Simulation summary

According to a dielectric-dependent hybrid+SOC, β-Al0.75Ga1.25O3/β-AlIn0.25Ga0.75O3 on β-Al0.75Ga1.25O3(001) (remark: this method failed a lab check: barrier for holes) has a hole barrier from the first layer into the second of 0.0526 eV.

At the r2SCAN+rVV10 level, orthorhombic RuB2(001) deposited on rutile-type RuO2(101) shows a work of separation of 3.02 J/m², a shortest distance across of 1.98 Å and a contact potential of -1.90 eV.

At the r2SCAN+rVV10 level, cubic IrP3(100) deposited on cubic NaCl(100) shows a work of separation of 0.259 J/m², a shortest distance across of 3.05 Å and an interface dipole of 0.143 eV.

At the r2SCAN+rVV10 with HSE06 band edges level, Pt(111) bonded to CaO(001) shows an electron barrier of 3.35 eV.

At the r2SCAN+rVV10 level, face-centered cubic Au(111) deposited on tetragonal Sr4As2O(101), fit 2 (remark: this method failed a lab check: work of separation) shows a work of separation of 1.38 J/m².

According to r2SCAN+rVV10, face-centered cubic Au(111) deposited on cubic NbRuSb(110) has a shortest distance across of 2.66 Å and an interface dipole of 1.16 eV.

According to DFT-r2SCAN, BeRu on a-HfO2 (remark: a learned potential made the glass) has a work function of the parted electrode of 4.25 eV and a unrelaxed work of separation of 3.00 J/m².

According to r2SCAN+rVV10 with HSE06 band edges, Pnnm FeAs2(101) on Pm-3m BaZrO3(100) has a valence offset (film less substrate) of 2.68 eV and a conduction offset (film less substrate) of -0.673 eV.

At the r2SCAN+rVV10 with HSE06 band edges level, a cubic ScAl3(100) contact to monoclinic Cu2SiSe3(010) (remark: this method failed a lab check: a barrier's change between two metals on one substrate) shows an electron barrier of 0.643 eV and a hole barrier of 0.771 eV.

According to r2SCAN+rVV10 with HSE06 band edges, the orthorhombic Gd3GaO6(110)/hexagonal MgTe(11-20) heterojunction (remark: 4f levels left out) has a valence offset (film less substrate) of -1.58 eV and a conduction offset (film less substrate) of 0.634 eV.

At the r2SCAN+rVV10 level, cubic Fe4N(100) deposited on monoclinic Ir4Si5(001) shows a work of separation of 4.09 J/m², a shortest distance across of 2.19 Å and a contact potential of 0.142 eV.

According to r2SCAN+rVV10, α-CaF2(110) deposited on monoclinic In6S7(101) has a work of separation of 0.394 J/m², a shortest distance across of 2.24 Å and an interface dipole of -1.48 eV.

At the DFT-r2SCAN level, rhombohedral La3YO6 (R-3) shows a volume of 17.5 Å³/atom.

At the DFT-HSE06 level, ZnAlAsSe (R3m) shows a calculated band gap of 2.42 eV.

At the r2SCAN+rVV10 level, C54 RuAl2(001) deposited on rhombohedral AlF3(0001) shows a work of separation of 0.968 J/m², a shortest distance across of 1.85 Å and an interface dipole of -2.74 eV.

According to r2SCAN+rVV10, face-centered cubic Pd(100) deposited on orthorhombic GeAsSe(001) has a shortest distance across of 2.33 Å and an interface dipole of 0.263 eV.